Crystal & Space group & Case & Theory & Calculated band gap [eV] \\
\hline
MoSeTe & - & two-dimensional structure, two layers, parallel, Te over Se & HSE06@PBE & 1.2 \\
MoSe2 (molybdenum diselenide) & - & two-dimensional structure, two layers, parallel, Se over a hollow & rev-vdW-DF2 & 1.2 \\
ordered GeS0.5Te0.25Se0.25 & Pm & 3 + 3 superlattice & PBEsol & 0.2 \\
ZrAsBr & - & two-dimensional structure, two layers, turned 180°, As over As & r2SCAN & 1.0 \\